Computed values

With r²SCAN+rVV10, we obtain for cubic CsCdCl3 [Pm-3m] an average Bader volume per Cs atom of 36.6 Å^3, an average Bader volume per Cd atom of 15.4 Å^3 and an average Bader volume per Cl atom of 30.0 Å^3.

Calculations on BaCoSi₂ [Pmmn, No. 59] with DFT (r2SCAN) yield an average Bader volume per Ba atom of 27.6 Å^3, an average Bader volume per Co atom of 16.8 Å^3 and an average Bader volume per Si atom of 18.2 Å^3.

Calculations on Gd₃Si₂S₈At [C2/c, No. 15] with DFT (r2SCAN) yield an average Bader volume per Gd atom of 17.2 Å^3, an average Bader volume per Si atom of 5.2 Å^3, an average Bader volume per S atom of 27.2 Å^3 and an average Bader volume per At atom of 45.8 Å^3.

With DFT (r2SCAN), we obtain for Co₅Ga₂As [Pbam, No. 55] an average Bader volume per Co atom of 11.2 Å^3, an average Bader volume per Ga atom of 11.5 Å^3 and an average Bader volume per As atom of 13.9 Å^3.

Calculations on Ti₂ON [P4/mmm, No. 123] with DFT (r2SCAN) yield an average Bader volume per Ti atom of 8.2 Å^3, an average Bader volume per O atom of 10.1 Å^3 and an average Bader volume per N atom of 11.7 Å^3.

Calculations on Zr₇PS₁₂ [R3̄, No. 148] with DFT (r2SCAN) yield an average Bader volume per Zr atom of 12.6 Å^3, an average Bader volume per P atom of 24.2 Å^3 and an average Bader volume per S atom of 28.9 Å^3.

With DFT (r2SCAN), we obtain for Sc₄Sn₃ [I4̄3d, No. 220] an average Bader volume per Sc atom of 13.1 Å^3 and an average Bader volume per Sn atom of 38.3 Å^3.

Calculations on CaAg₈Bi₃ [P3m1, No. 156] with DFT (r2SCAN) yield an average Bader volume per Ca atom of 14.4 Å^3, an average Bader volume per Ag atom of 20.0 Å^3 and an average Bader volume per Bi atom of 28.7 Å^3.

Calculations on Mg₂CdZnO₄ [I4̄2m, No. 121] with DFT (r2SCAN) yield an average Bader volume per Mg atom of 5.1 Å^3, an average Bader volume per Cd atom of 17.0 Å^3, an average Bader volume per Zn atom of 10.9 Å^3 and an average Bader volume per O atom of 16.0 Å^3.

With r²SCAN+rVV10, we obtain for C₁₂H₁₁CdN₉O₃ [C2, No. 5] an average Bader volume per Cd atom of 14.5 Å^3, an average Bader volume per C atom of 8.9 Å^3, an average Bader volume per O atom of 16.9 Å^3, an average Bader volume per N atom of 17.9 Å^3 and an average Bader volume per H atom of 4.6 Å^3.

With DFT (r2SCAN), we obtain for Ba₃Sr [P6̄m2, No. 187] an average Bader volume per Ba atom of 60.3 Å^3 and an average Bader volume per Sr atom of 60.6 Å^3.

Calculations on GdCoOsSi2 [I-4m2] with DFT (r2SCAN) yield an average Bader volume per Gd atom of 16.2 Å^3, an average Bader volume per Co atom of 13.4 Å^3, an average Bader volume per Os atom of 22.9 Å^3 and an average Bader volume per Si atom of 13.4 Å^3.